Simulation summary

Within PBE0-D3(BJ) on r2SCAN+rVV10 geometries, the reaction Si-H + HCl → Si-Cl + H2 of one molecule with one Si-H bond in hydrogenated silicon-rich silicon nitride (SRN, a-SiN:H, H atomic fraction 13%) represented by Si52N56H16 (at a representative 1.49 Å bond, Si site with 1 H, 1 N and 2 Si, departing H bonded to 1 Si) (remark: barely checked against measurements; the glass is a bond-switching model; probably about 0.2 eV too low, to judge by coupled cluster on molecules) is found to have an energy of the transition state with respect to the separated reactants (free molecule and glass) of 1.32 eV and an E_a (from the molecule's lowest state next to the bond) of 1.50 eV.

The ligand transfer F* + Al(CH3)3 → CH3* + AlF(CH3)2, which hands CH3 to a top Y atom (originally bonded to 3 O and 3 F) on F-covered bixbyite Y2O3(111) with 3.1 F atoms per nm² (A = 1.94 nm² per surface cell) was studied in RPBE//r2SCAN+rVV10 (remark: r2SCAN+rVV10 missed its lab check on barriers; a higher saddle may lie on the way; a lower path may exist; the barrier may be largely the molecule's release from another site; the saddle may be that of another motion), where its apparent activation barrier relative to the separated reactants equals 1.28 eV and its reverse barrier from the adsorbed products equals 1.76 eV.

The reaction O-GaEt2* + O3 → O-GaEt(CH2CH2-OOOH)* (oxidant's insertion; following O-H* + GaEt3 → O-GaEt2* + C2H6; the grafted Ga is bonded to one O and one OH of the surface) on hydroxylated β-Ga2O3(010) surface (5.8 terminal OH nm⁻², 5.8 bridging OH nm⁻²) (lateral cell area of 1.37 nm²) was studied in HSE06-D3(BJ)//r2SCAN+rVV10 (remark: not checked against measurements; a higher saddle may lie on the way; a lower path may exist; one determinant describes ozone poorly), where its relative energy of the transition state (zero = separated reactants) equals 0.30 eV and its reverse barrier equals 2.47 eV.

Within rev-vdW-DF2//r2SCAN+rVV10, the etch step (*Si)3CH + O(g) → (*Si)3C• + OH(g) (O• taking H) on H-saturated 4H-SiC(000-1), where each top C atom holds one H (A = 0.98 nm² per surface cell) (remark: r2SCAN+rVV10 missed its lab check on barriers; on the hexagonally stacked one of this polytype's two terraces; semilocal DFT tends to lower or remove radicals' barriers) is found to have an apparent activation barrier relative to the separated reactants of -0.63 eV.

Within PBE0-D3(BJ) on r2SCAN+rVV10 geometries, the reaction W-O + NH3 → W-NH2 + H-O of one molecule with one W-O bond in WO3 (amorphous) (single typical site: bond length 1.93 Å, W under attack with 6 O neighbors, departing O with 2 W neighbors and a bond angle of 109°) (remark: barely checked against measurements; a learned potential made the glass; its cells are open ones, with large voids; probably about 0.2 eV too low, to judge by coupled cluster on molecules; the search is unsure in glasses with a metal; the attacked bond doesn't fully break) is found to have an energy of the transition state with respect to the separated reactants (free molecule and glass) of 0.66 eV and an E_a (from the molecule's lowest state next to the bond) of 1.42 eV.

The reaction Ge-Se + CH3OH → Ge-OCH3 + H-Se of one molecule with one Ge-Se bond in GeSe (amorphous) (arithmetic mean across 3 typical bonds) was studied in PBE0-D3(BJ) on r2SCAN+rVV10 geometries (remark: barely checked against measurements; a learned potential made the glass; probably about 0.2 eV too low, to judge by coupled cluster on molecules; many such bonds gave no path; at some sites a higher saddle may lie on the way; at some sites it includes a lasting rearrangement of the glass), where its energy of the transition state with respect to the separated reactants (free molecule and glass) equals 2.40 eV.

Within r2SCAN+rVV10, the reaction Si-O + H2 → Si-H + H-O of one molecule with one Si-O bond in La2Si2O7 (amorphous) (one representative site: d(Si–O) = 1.61 Å, attacked Si neighbors 4 O, leaving O neighbors 1 Si + 2 La, ∠Si–O–X = 100°, 143° from this bond) (remark: barely checked against measurements; a learned potential made the glass; probably about 0.2 eV too low, to judge by coupled cluster on molecules; the search is unsure in glasses with a metal; the attacked bond doesn't fully break) is found to have an energy of the transition state with respect to the separated reactants (free molecule and glass) of 2.43 eV.

The reaction Ge-S + H2 → Ge-H + H-S of one molecule with one Ge-S bond in amorphous GeS2 (at one 2.33 Å bond picked for a low transition state, with the attacked Ge bonded to 4 S, and the leaving S to 3 Ge at angles of 76° and 81° to the bond) was studied in PBE0-D3(BJ) on r2SCAN+rVV10 geometries (remark: barely checked against measurements; a learned potential made the glass; probably about 0.2 eV too low, to judge by coupled cluster on molecules; a higher saddle may lie on the way), where its energy of the transition state with respect to the separated reactants (free molecule and glass) equals 0.56 eV and its E_a (from the molecule's lowest state next to the bond) equals 0.64 eV.

The reaction Si-O + NH3 → Si-NH2 + H-O of one molecule with one Si-O bond in Y2Si2O7 (amorphous) (at one 1.61 Å bond chosen for a low-energy saddle point, where the Si under attack has 4 O neighbours and the leaving O has 1 Si and 2 Y, its other bonds lying at 88° and 141° to this one) was studied in rev-vdW-DF2 on r2SCAN+rVV10 geometries (remark: barely checked against measurements; a learned potential made the glass; other bonds change too; probably about 0.2 eV too low, to judge by coupled cluster on molecules; the search is unsure in glasses with a metal; the highest of 2 saddles; the attacked bond doesn't fully break), where its energy of the transition state with respect to the separated reactants (free molecule and glass) equals 0.45 eV.

Within rev-vdW-DF2//r2SCAN+rVV10, the etch step (*O)2SiF2 + F(g) → (*O)SiF3 + *O• (F• breaking the Si-O back bond, from the Si side; once the site has reacted with 1 HF) on α-cristobalite SiO2(101) with 4.9 F per nm² (1.63 nm² cell) (remark: r2SCAN+rVV10 missed its lab check on barriers; a barrierless path may exist; a structure isn't fully relaxed; semilocal DFT tends to lower or remove radicals' barriers) is found to have an apparent activation barrier relative to the separated reactants of -0.55 eV.

Within HSE06-D3(BJ)//r2SCAN+rVV10, the etch step (*N)2(*NH)Ge(NH2) + HCl(g) → (*N)2(*NH)GeCl + NH3(g) (HCl replacing NH2; Ge in place of the reacting Si atom) on β-Si3N4(0001) with NH2 and NH coverages of 6.0 and 6.0 nm⁻² (1.50 nm² slab model) (remark: r2SCAN+rVV10 missed its lab check on barriers; a higher saddle may lie on the way; the saddle covers only a later part of the step) is found to have a transition state energy E_TS referenced to the free reactants of 0.29 eV.

Within r2SCAN+rVV10, the etch step (*Ge)GeCl3 + Br(g) → *Ge• + GeBrCl3(g) (Br• breaking the last Ge-Ge back bond; once the site has reacted with 2 Cl2) on Ge(100)-(2×1), with one Cl on each dimer atom (1.28 nm² cell) (remark: this method missed its lab check on barriers; includes the strain of a crowded layer; semilocal DFT tends to lower or remove radicals' barriers; without the halogen atom's spin-orbit coupling) is found to have an apparent activation barrier relative to the separated reactants of 0.14 eV.

Within r2SCAN on r2SCAN+rVV10 geometries, the reaction Si-C + H2S → Si-SH + H-C of one molecule with one Si-C bond in hydrogenated amorphous silicon carbide (a-SiC:H, 42 at.% H, Si40C44H60 cell) (arithmetic mean across 3 typical bonds) (remark: barely checked against measurements; the glass is a bond-switching model; probably about 0.2 eV too low, to judge by coupled cluster on molecules; many such bonds gave no path) is found to have an energy of the transition state with respect to the separated reactants (free molecule and glass) of 3.54 eV and an E_a (from the molecule's lowest state next to the bond) of 2.95 eV.

Within r2SCAN+rVV10, the etch step (*Si)SiBr3 + Br(g) → *Si• + SiBr4(g) (Br• breaking the last Si-Si back bond; once the site has reacted with 2 HBr) on Si(111) whose top-layer Si atoms each carry one H (A = 1.15 nm² per surface cell) (remark: this method missed its lab check on barriers; semilocal DFT tends to lower or remove radicals' barriers; the path was followed in a higher electronic state; without the halogen atom's spin-orbit coupling) is found to have an apparent activation barrier relative to the separated reactants of 0.22 eV.

The reaction La-O + H2O → La-OH + H-O of one molecule with one La-O bond in La2O3 (amorphous) (minimum from a search over such bonds) was studied in rev-vdW-DF2 on r2SCAN+rVV10 geometries (remark: barely checked against measurements; a learned potential made the glass; probably about 0.2 eV too low, to judge by coupled cluster on molecules; the search is unsure in glasses with a metal; the molecule may have easier ways to react; the attacked bond doesn't fully break), where its energy of the transition state with respect to the separated reactants (free molecule and glass) equals -1.30 eV.

The reaction Si-Si + CH3OH → Si-OCH3 + H-Si of one molecule with one Si-Si bond in hydrogenated amorphous Si network (H12Si108) in which 10% of the atoms are H (at one 2.45 Å bond picked for a low transition state, with the attacked Si bonded to 1 H and 3 Si, and the leaving Si to 4 Si at angles of 109°, 119° and 122° to the bond) was studied in rev-vdW-DF2 on r2SCAN+rVV10 geometries (remark: barely checked against measurements; a learned potential made the glass; some cells of the glass have a lower form; probably about 0.2 eV too low, to judge by coupled cluster on molecules), where its energy of the transition state with respect to the separated reactants (free molecule and glass) equals 0.71 eV.

Within rev-vdW-DF2 on r2SCAN+rVV10 geometries, the reaction Se-Se + H2 → Se-H + H-Se of one molecule with one Se-Se bond in As2Se3 (amorphous) (minimum from a search over such bonds) (remark: barely checked against measurements; a learned potential made the glass; probably about 0.2 eV too low, to judge by coupled cluster on molecules) is found to have an energy of the transition state with respect to the separated reactants (free molecule and glass) of 1.20 eV.

The reaction Ge-Se + H2S → Ge-SH + H-Se of one molecule with one Ge-Se bond in amorphous GeSe2 (at one 2.39 Å bond picked as typical, with the attacked Ge bonded to 4 Se, and the leaving Se to 1 Se and 1 Ge at an angle of 102° to the bond) was studied in rev-vdW-DF2 on r2SCAN+rVV10 geometries (remark: barely checked against measurements; a learned potential made the glass; probably about 0.2 eV too low, to judge by coupled cluster on molecules; the highest of 3 saddles; includes a lasting rearrangement of the glass), where its energy of the transition state with respect to the separated reactants (free molecule and glass) equals 1.16 eV.

Within r2SCAN+rVV10, the reaction Hf-O + CH3OH → Hf-OCH3 + H-O of one molecule with one Hf-O bond in HfSiO4 (amorphous) (arithmetic mean across 3 typical bonds) (remark: barely checked against measurements; a learned potential made the glass; probably about 0.2 eV too low, to judge by coupled cluster on molecules; the search is unsure in glasses with a metal; at some sites the attacked bond doesn't fully break) is found to have an energy of the transition state with respect to the separated reactants (free molecule and glass) of 1.35 eV.

Within rev-vdW-DF2 on r2SCAN+rVV10 geometries, the reaction Sn-O + HF → Sn-F + H-O of one molecule with one Sn-O bond in ZnSnO3 (amorphous) (minimum from a search over such bonds) (remark: barely checked against measurements; a learned potential made the glass; probably about 0.2 eV too low, to judge by coupled cluster on molecules; the search is unsure in glasses with a metal; the molecule may have easier ways to react; the attacked bond doesn't fully break; the energy may include a settling of the glass) is found to have an energy of the transition state with respect to the separated reactants (free molecule and glass) of 0.11 eV.

Within rev-vdW-DF2 on r2SCAN+rVV10 geometries, the reaction Nb-O + H2S → Nb-SH + H-O of one molecule with one Nb-O bond in Nb2O5 (amorphous) (minimum from a search over such bonds) (remark: barely checked against measurements; a learned potential made the glass; probably about 0.2 eV too low, to judge by coupled cluster on molecules; the search is unsure in glasses with a metal; the molecule may have easier ways to react; the attacked bond doesn't fully break; a higher saddle may lie on the way) is found to have an energy of the transition state with respect to the separated reactants (free molecule and glass) of 0.03 eV.

Within r2SCAN on r2SCAN+rVV10 geometries, the reaction Si-O + HF → Si-F + H-O of one molecule with one Si-O bond in Na2Si2O5 (amorphous) (single typical site: bond length 1.64 Å, Si under attack with 4 O neighbors, departing O with 2 Si neighbors and a bond angle of 130°) (remark: barely checked against measurements; a learned potential made the glass; other bonds change too; probably about 0.2 eV too low, to judge by coupled cluster on molecules; the search is unsure in glasses with a metal; the highest of 2 saddles) is found to have an energy of the transition state with respect to the separated reactants (free molecule and glass) of 0.85 eV.

Within r2SCAN+rVV10, the reaction Si-O + HF → Si-F + H-O of one molecule with one Si-O bond in CaMgSi2O6 (amorphous) (arithmetic mean across 2 typical bonds) (remark: barely checked against measurements; a learned potential made the glass; probably about 0.2 eV too low, to judge by coupled cluster on molecules; the search is unsure in glasses with a metal; many such bonds gave no path; the molecule may have easier ways to react) is found to have an energy of the transition state with respect to the separated reactants (free molecule and glass) of 0.72 eV.

The reaction Si-Si + HBr → Si-Br + H-Si of one molecule with one Si-Si bond in amorphous SiOₓ with x = 1.75 (modelled as Si40O70) (at one 2.35 Å bond picked as typical, with the attacked Si bonded to 3 O and 1 Si, and the leaving Si to 3 O and 1 Si at angles of 106°, 109° and 117° to the bond) was studied in r2SCAN on r2SCAN+rVV10 geometries (remark: barely checked against measurements; the glass is a bond-switching model; other bonds change too; probably about 0.2 eV too low, to judge by coupled cluster on molecules), where its energy of the transition state with respect to the separated reactants (free molecule and glass) equals 2.10 eV and its E_a (from the molecule's lowest state next to the bond) equals 1.93 eV.

The reaction Si-O + H2O → Si-OH + H-O of one molecule with one Si-O bond in TiSi2O6 (amorphous) (single typical site: bond length 1.61 Å, Si under attack with 4 O neighbors, departing O with 2 Si neighbors and a bond angle of 134°) was studied in r2SCAN on r2SCAN+rVV10 geometries (remark: barely checked against measurements; a learned potential made the glass; other bonds change too; probably about 0.2 eV too low, to judge by coupled cluster on molecules; the search is unsure in glasses with a metal; the attacked bond doesn't fully break; counted from a lower form of the glass), where its energy of the transition state with respect to the separated reactants (free molecule and glass) equals 1.47 eV.

The reaction Si-C + CH3OH → Si-OCH3 + H-C of one molecule with one Si-C bond in CH2-bridged OSG (SiCOH) with CH2 at 25% of the bridging sites (modeled as Si32C16O48H32) (arithmetic mean across 3 typical bonds) was studied in rev-vdW-DF2 on r2SCAN+rVV10 geometries (remark: barely checked against measurements; the glass is a bond-switching model; probably about 0.2 eV too low, to judge by coupled cluster on molecules), where its energy of the transition state with respect to the separated reactants (free molecule and glass) equals 1.80 eV and its E_a (from the molecule's lowest state next to the bond) equals 2.21 eV.

Within PBE0-D3(BJ) on r2SCAN+rVV10 geometries, the reaction Si-N + H2 → Si-H + H-N of one molecule with one Si-N bond in amorphous Hf2Si2O5N2 (mean over 3 typical bonds) (remark: barely checked against measurements; a learned potential made the glass; probably about 0.2 eV too low, to judge by coupled cluster on molecules; the search is unsure in glasses with a metal; many such bonds gave no path; at some sites the attacked bond doesn't fully break; at some sites a higher saddle may lie on the way) is found to have an energy of the transition state with respect to the separated reactants (free molecule and glass) of 2.61 eV and an E_a (from the molecule's lowest state next to the bond) of 2.52 eV.

The reaction Si-O + H2S → Si-SH + H-O of one molecule with one Si-O bond in porous low-k organosilicate glass (SiCOH) with two methyl groups per three Si atoms (simulated as Si27C18O45H54) (attack at the Si of one SiO3C1 unit, 1.63 Å bond picked for low saddle-point energy, leaving O shared by 2 Si with a bridging angle of 144°) was studied in PBE0-D3(BJ) on r2SCAN+rVV10 geometries (remark: barely checked against measurements; the glass is a bond-switching model; probably about 0.2 eV too low, to judge by coupled cluster on molecules), where its energy of the transition state with respect to the separated reactants (free molecule and glass) equals 1.43 eV and its E_a (from the molecule's lowest state next to the bond) equals 1.69 eV.

Within rev-vdW-DF2 on r2SCAN+rVV10 geometries, the reaction Si-O + CH3OH → Si-OCH3 + H-O of one molecule with one Si-O bond in organosilicate glass (SiCOH) with one methyl group to each Si (modelled as Si22C22O33H66) (at one 1.63 Å bond picked for a low transition state, with the attacked Si bonded to 3 O and 1 C, and the leaving O to 2 Si at an angle of 132° to the bond) (remark: barely checked against measurements; the glass is a bond-switching model; probably about 0.2 eV too low, to judge by coupled cluster on molecules; the highest of 2 saddles) is found to have an energy of the transition state with respect to the separated reactants (free molecule and glass) of 0.94 eV and an E_a (from the molecule's lowest state next to the bond) of 1.40 eV.

Within rev-vdW-DF2 on r2SCAN+rVV10 geometries, the reaction Si-H + HCl → Si-Cl + H2 of one molecule with one Si-H bond in hydrogenated amorphous silicon carbon nitride (SiCN:H) with 21 at.% H (model composition Si46N32C26H28) (single 1.5 Å bond chosen as typical, d(Si–H) = 1.50 Å and d(Si–C) = 1.78, 1.82, 1.97 Å at the attacked Si, leaving H coordinated to 1 Si) (remark: barely checked against measurements; the glass is a bond-switching model; other bonds change too; this glass's gap and easiest reactions may be those of defects; probably about 0.2 eV too low, to judge by coupled cluster on molecules) is found to have an energy of the transition state with respect to the separated reactants (free molecule and glass) of 0.74 eV and an E_a (from the molecule's lowest state next to the bond) of 1.27 eV.

Within rev-vdW-DF2//r2SCAN+rVV10, the reaction O-H* + InMe3 → O-InMe2* + CH4 (first ligand exchange) on monoclinic HfO2(-111) surface, hydroxylated to 2.3 terminal OH nm⁻² and 2.3 bridging OH nm⁻², with 2.3 H2O nm⁻² (lateral cell area of 1.31 nm²) (remark: r2SCAN+rVV10 missed its lab check on barriers) is found to have a relative energy of the transition state (zero = separated reactants) of -0.23 eV and a reverse barrier from the adsorbed products of 1.90 eV.

Within r2SCAN+rVV10, the reaction Si-O + CH3OH → Si-OCH3 + H-O of one molecule with one Si-O bond in PSG with a 1:8 P:Si atomic ratio (modeled as Si32P4O74) (at one 1.63 Å bond in a linkage with Si–O–P angle 155°, chosen for a low saddle-point energy, nearest neighbours 4 O for the attacked Si and 1 P plus 1 Si for the leaving O) (remark: barely checked against measurements; the glass is a bond-switching model; probably about 0.2 eV too low, to judge by coupled cluster on molecules) is found to have an energy of the transition state with respect to the separated reactants (free molecule and glass) of 0.19 eV and an E_a (from the molecule's lowest state next to the bond) of 0.74 eV.